Calculated properties

According to WC, MoPd4Ag (Pmmm) (+1.2% biaxial strain in the (010) plane) has a calculated electronic band gap of 0.00 eV. According to r2SCAN, orthorhombic NiCo3Ca2Si4 (C222) has a calculated electronic band gap of 0.00 eV. At the r2SCAN level, trigonal Cd3Be3SeTe5 (P3m1) shows a calculated electronic band gap of 1.18 eV. According to HSE06, Ba2CuOsO6 (I4/m) (-4.5% biaxial strain in the (001) plane) (remark: doubtful) has a calculated electronic band gap of 0.00 eV. At the HSE06 level, orthorhombic CoMo (Pmma) shows a calculated electronic band gap of 0.00 eV. At the HSE06 level, trigonal Mn7MgS4Se4 (P3m1) (at the lattice parameters of MgZn7S4Se4) shows a calculated electronic band gap of 1.45 eV. At the SCAN0 level, Ag2AlBO4 (I-4) shows a calculated electronic band gap of 3.46 eV. At the HSE06+D3 level, C6H4BrNO (P21) (remark: doubtful: it relaxed to a cell whose proportions differ from the given one's by over 8%) shows a calculated electronic band gap of 2.56 eV. According to HSE06, MoNi2Ga (P4/mmm) has a calculated electronic band gap of 0.00 eV. According to GW (G0W0 from r²SCAN), Sr2Cu2ZrSe5 (C2/m) (+3% uniaxial strain along [010], other dimensions held) has a calculated electronic band gap of 0.69 eV. According to LDA, Mg3Hg2Se5 (I-4m2) (+1.5% biaxial strain in the (001) plane, other dimensions held) has a calculated electronic band gap of 0.60 eV. At the LDA level, triclinic C36H22Br3N10 (P-1) (P = 0.5 GPa) shows a calculated electronic band gap of 0.00 eV. At the evGW@r²SCAN level, gamma-tungsten trioxide (shear strain of +4.5% between the [010] and [001] directions) shows a calculated electronic band gap of 3.03 eV. Experimentally, unstrained WO3 (P21/c) has a band gap of 2.76 eV. At the WC level, tetragonal ordered Ta1.5Nb0.5Mo (I4/mmm) (ordering with I4/mmm symmetry, 67% of pairs unlike) shows a calculated electronic band gap of 0.00 eV. According to B1WC, monoclinic ordered FeAl1.5Ga0.5 (C2) has a calculated electronic band gap of 0.95 eV. At the HSE06 level, y-yttrium disilicate (shear strain of +4.5% between the [001] and [010] directions) shows a calculated electronic band gap of 7.05 eV. At the LC-ωPBE level, stannite-type InMn2CuSe4 (I-42m) (-1% [110] uniaxial strain) shows a calculated electronic band gap of 6.43 eV. At the HSE06@PBE level, rhombohedral Al2Ga3InN6 (R3) ((11-20) plane strained biaxially by -1%) shows a calculated electronic band gap of 3.28 eV. At the HSE03 level, Sr2CuNiO3Se (P4/nmm) shows a calculated electronic band gap of 0.00 eV. According to PBE0-1/3, triclinic C12H14MnN4O14 (P-1) (P = 0.5 GPa) has a calculated electronic band gap of 2.12 eV. At the HISS level, monoclinic C4H10Cl2N10Zn (C2/c) (P = 12 GPa) shows a calculated electronic band gap of 6.26 eV. According to HSE06+D3(BJ), orthorhombic VMoNb2S8 (Pmm2) has a calculated electronic band gap of 0.00 eV. At the r2SCAN level, trigonal Al6PtCoNb4 (P-3m1) ((0001) plane strained biaxially by -2.4%) shows a calculated electronic band gap of 0.00 eV. At the HSE06 level, tetragonal Al2Pt4MnCr (P4/mmm) (remark: not the ground state) shows a calculated electronic band gap of 0.00 eV.